First-principles data

Zn₂Cd₂S₃Te (112̄0) surface [P3m1], 8.1 Å thick film by r²SCAN -> electron affinity 3.65 eV